DFT results

Calculations on a (10-14) slab of LiSbO3 (lithium antimonate) (R3c, #161) with r2SCAN+rVV10 (remark: may be polar) yield a surface energy of 1.99 J/m2.
Calculations on a (211) slab of InAg (Pnma, #62) with DFT (r2SCAN) (remark: perhaps lowered by a distortion) yield a surface energy of 0.57 J/m2.
With r2SCAN+rVV10, we obtain for a (121) slab of InAgSiSe4 (I-4, #82) a surface energy of 0.49 J/m2.
Calculations on a (110) slab of AlF3 (aluminum fluoride) (Cmcm, #63) with DFT (r2SCAN) (remark: may be polar) yield a surface energy of 2.76 J/m2.
Calculations on a (001) slab of Ru5TaSc4 (P4/mmm, #123) with r2SCAN+rVV10 yield a surface energy of 2.47 J/m2.
Calculations on a (10-12) slab of Rh6NbMg5 (P-3m1, #164) with DFT (r2SCAN) yield a surface energy of 2.01 J/m2.
With DFT (r2SCAN), we obtain for a (11-20) slab of Al10CdO16 (R3m, #160) a surface energy of 1.83 J/m2.
With DFT (r2SCAN), we obtain for the (10-14) surface of La2Pt3Si (R-3m) (remark: perhaps lowered by a distortion) a surface energy of 1.00 J/m2.